DFT results

## Ba3GaO5 [I4/mcm]
r2SCAN results
mean atomic volume: 17 Å^3/atom